Computed values

Task: estimate the an estimate of Ce³⁺'s light (r2SCAN+U ΔSCF and a learned potential's force constants, scaled to measurement) result for GdAlO₃ (#62) (remark: in a strongly distorted host).
Answer: estimated Ce³⁺ 5d–4f photoluminescence (PL) energy 3.07 eV

Task: estimate the r2SCAN result for a (010) slab of (NH₄)₃NaSn₄F₁₂ (#1).
Answer: γ_surf 0.2 J m-2

Task: estimate the r2SCAN result for LiPr2Ni2 (Cmmm).
Answer: ΔHf -0.2 eV/atom

Task: estimate the r2SCAN result for W₁₆C₁₆H (#42) (non-spin-polarized).
Answer: ΔHf -0.2 eV/atom